Simulation summary

tetragonal barium titanium niobium oxide Ba4TiNb9O18 (P4/mmm) was studied in r²SCAN, where its bulk modulus equals 194 GPa. cubic Sr3B2N4 (Pm-3m) was studied in phonons at Γ and the response to a field (r2SCAN+rVV10), where its static permittivity, as AMSET was given it equals 13.7 and its polar phonon's effective energy equals 43 meV. Within r²SCAN, a (112)-oriented tetragonal lithium bismuth fluoride LiBiF4 surface (I4_1/a) is found to have a surface energy of 0.5 J/m². rhombohedral sodium tantalum nitride NaTaN2 (R-3m) was studied in HSE, where its volume equals 12 Å³ per atom. Within r2SCAN, harmonic, monoclinic rubidium tungsten oxide Rb2WO4 (C2/m) is found to have a lowest optical phonon at Γ (negative if imaginary) by r2SCAN of 38 cm⁻¹, a highest phonon at Γ without the LO shift by r2SCAN of 938 cm⁻¹, a lowest phonon among the waves that double the cell (negative if imaginary) by r2SCAN of 15 cm⁻¹, a most imaginary phonon (negative, or 0 if there is none) by r2SCAN of 0 cm⁻¹, a top of the phonon spectrum by r2SCAN of 939 cm⁻¹ and a mean phonon frequency by r2SCAN of 291 cm⁻¹. Within r²SCAN, Ag5Zn4In (P4/mmm) is found to have a net moment of 0.0 μB per atom. tetragonal rubidium copper manganese sulfide RbCuMnS2 (I-4m2) was studied in r²SCAN, where its bulk modulus equals 38 GPa. Within phonons alone in r2SCAN, at 300 K, monoclinic intermetallic LiSc2Mg8 (C2/m) is found to have a mean free path of electrons at 300 K in r2SCAN, with any correction for spin-orbit coupling of 7.6 nm and a phonon-limited resistivity at 300 K in r2SCAN, with any correction for spin-orbit coupling of 24.73 μΩ cm.